Simulation summary

r2SCAN+rVV10 run on monolayer HfSe2 stacked on monolayer PtSSe finished: binding energy = 14.4 meV/Å², spacing = 3.46 Å, interface dipole = 0.0341 eV
r2SCAN+rVV10 with HSE06 band edges run on Cu2SiS3(010) on top of GaSb(110) finished: valence offset (film less substrate) = -0.749 eV, conduction offset (film less substrate) = 1.14 eV
r2SCAN+rVV10 run on Al(110) grown on CdTe(110) finished: shortest distance across = 2.70 Å, interface dipole = -0.137 eV
r2SCAN+rVV10 with HSE06 band edges run on ZnO(11-20) on top of ZnSnF6(01-12) finished: valence offset (film less substrate) = 2.21 eV, conduction offset (film less substrate) = -1.59 eV